{"compound": "LiCuIn2Se4", "space_group": "I-42m", "method": "r2SCAN", "volume [Å³ per atom]": 25}
{"compound": "SnCaS₂", "space_group": "P4/mmm", "system": "ε_biax = -3% in the (001) plane", "method": "BEEF-vdW", "volume [Å³ per atom]": 24}
{"compound": "Ta₄Ti₂N₃", "space_group": "Cm", "method": "mBEEF", "volume [Å³ per atom]": 13}
{"compound": "Mg₃HgSTe₃", "space_group": "P3m1", "method": "PBEsol+U", "volume [Å³ per atom]": 31}